Computed values

crystal & symmetry & system & functional & remark & result \\
\hline
MgAgCl3 & P-31m & (10-10) surface, 17.0 Å film & GGA-PBEsol & - & electron affinity 4.03 eV \\
In5Ga2AsSb6 & Cm, no. 8 & V_Ga⁰ defect (next to 4 Sb), supercell of 42 atoms & r2SCAN+D3(BJ) & doubtful & net spin moment of the cell 0.912 μB; largest spin moment on one atom 0.130 μB \\
MgBiO3 & R3 & Li substituting for Mg (site 1 of 2), 1 in 8 & r2SCAN+D3(BJ)-ATM & - & net spin moment of the cell 1 μB; largest spin moment on one atom 0.080 μB \\
Sr2CaInN & P4/mmm, no. 123 & Hf_Sr defect, 1 of 12 replaced & PET-OMat-S (machine-learned potential) & - & substitution energy -1.00 eV \\
InAsP2Se6 & P2_1, no. 4 & - & MACE-MPA-0 (machine-learned potential) & doubtful: it relaxed to a cell whose proportions differ from the given one's by over 8% & formation energy -0.16 eV per atom \\
K3InP2 & Ibam & Ga substituting for In, 12.5% Ga & HSE06 hybrid DFT & - & computed widest gap near the Fermi level 1.489 eV; computed gap between filled and empty levels 1.489 eV \\
ordered InP0.5Sb0.5 & Cm, no. 8 & (010) facet, t_film = 6.6 Å & HISS+SOC & - & computed smallest direct gap 1.325 eV \\
Nb3WMo8 & Immm & (001) surface, 9.5 Å film & HSE06 hybrid DFT & - & work function 4.05 eV \\
Pd2Au3In3 & P31m, no. 157 & Ag_Au defect, 1 of 9 replaced & r2SCAN meta-GGA & - & lattice constant a 7.219 Å; lattice constant c 3.277 Å; mean distance from the doped site to its 12 nearest neighbours 3.008 Å; change in volume per atom -0.018 % \\
V3S4 & P6_3/m, no. 176 & Mn_V defect, 1 of 12 replaced & r2SCAN meta-GGA & doubtful & spin polarisation near the Fermi level 0.94 %; net spin moment of the cell 2.388 μB; largest spin moment on one atom 4.025 μB \\
ordered PbSe0.5Te0.5 & R3m, no. 160 & (11-20) facet, t_film = 8.7 Å & DFT-LDA & - & electron affinity 3.85 eV \\
Al3PAs2 & C2, no. 5 & - & r2SCAN+rVV10 & - & hole mass (harmonic mean over directions) 0.298 m_e \\